Calculated properties

Calculations on cubic CaMg3F8 (space group Pm-3m, #221) with r2SCAN meta-GGA (remark: doubtful: the cell and its end members may not have kept one structure) yield an energy of mixing from CaF2 and MgF2 in the Fm-3m structure of 46.17 meV/atom.